First-principles data

orthorhombic Sn$_{2}$Hg$_{2}$Se$_{3}$Te (No. 47) by DFT (PBE) => volume per atom 27.3 Å3/atom